{"formula": "α-cristobalite SiO2(101) with 4.9 single silanols per nm²", "case": "etch step (*CH2)SiF2(CH3) + HF(g) + NH3(g) → *CH3 + NH3(g) + SiF3(CH3)(g) (HF breaking the last Si-C back bond, with NH3 as the proton's relay), 1.63 nm² cell", "xc": "HSE06-D3(BJ)//r²SCAN+rVV10 with a CCSD(T) cluster correction", "remark": "not checked against measurements; a proton is already shared or passed in the adsorbed state", "co-adsorption energy of both molecules before reaction (negative if bound) [eV]": -1.49}
{"formula": "amorphous Si₃N₄ with NH₂ and NH surface densities of 4.3 and 4.3 nm⁻²", "case": "etch step (*N)2(*NH)Si(NH2) + HF(g) + HF(g) → (*N)(*NH)SiF(NH2) + *NH + HF(g) (HF breaking the Si-N back bond (to *N), with a second HF as the proton's relay), at the Si that starts bonded to N at 1.71, N at 1.71, N at 1.81 and N at 1.85 Å, whose 1.81 Å bond breaks, 1.16 nm² cell", "xc": "HSE06-D3(BJ)//r²SCAN+rVV10", "remark": "not checked against measurements; a proton is already shared or passed in the adsorbed state; one patch of a glass that a learned potential made; one site of one small amorphous model; the surface is metastable, as it has a lower form", "co-adsorption energy of both molecules before reaction (negative if bound) [eV]": -1.78}